r²SCAN+rVV10 gives MoO2Br2 adsorbed on a full inhibitor layer of bis(dimethylamino)dimethylsilane (bound by SiMe2(NMe2)2 + H* → SiC4H12N* + C2H7N; 1.8 per nm²), less one molecule per cell, on OH-terminated amorphous Al2O3 (7.2 OH nm⁻²) (supercell area of 1.11 nm²) (remark: one patch of a glass that a learned potential made; the slab has a lower form) a shortest distance from the molecule's O to the surface's H of 2.14 Å, a shortest distance from the molecule's O to the surface's Al of 2.33 Å, a shortest distance from the molecule's Mo to the surface's O of 2.07 Å, a height of the precursor's Mo above the undisturbed layer's top heavy atom of -2.0 Å and a net Bader charge of the adsorbed molecule of -0.21 e.